Simulation summary

Sc2Mo3GeB2 (I-42m) was studied in r2SCAN, where its net magnetic moment equals 0.00 μB/atom. Pb2LaMo3O12 (P-1) was studied in r2SCAN+U (remark: the magnetic order is undecided), where its net magnetic moment equals 0.06 μB/atom.